DFT results

amorphous multicomponent oxide with In, Ga and Zn cations in a mole ratio of 5:1:6, Zn atom (bonded to 4 O; 3.61 Å from the defect) at interstitial H (charge +1; as a hydroxyl; nearest metals Zn at 2.6 Å, Ga at 2.7 Å, Zn at 2.8 Å, Zn at 2.8 Å and In at 2.9 Å) / r2SCAN (remark: such values missed their lab check; a learned potential made the glass) / quadrupole coupling C_Q of ⁶⁷Zn: -16.8 MHz / field-gradient asymmetry η: 0.83
amorphous InGaZnO4, Zn atom (bonded to 3 O; to 4 O without the defect; 2.67 Å from the defect) at an O vacancy holding two H (charge +2; as one H on metal and a hydroxyl; the missing O was bonded to 2 In and 1 Zn; nearest metals In at 2.0 Å, In at 2.3 Å, Zn at 2.7 Å, Ga at 3.4 Å and Ga at 3.6 Å) / HSE06 on r²SCAN geometries (remark: such values missed their lab check; a learned potential made the glass; the structure isn't a minimum in HSE06) / quadrupole coupling C_Q of ⁶⁷Zn: 51.9 MHz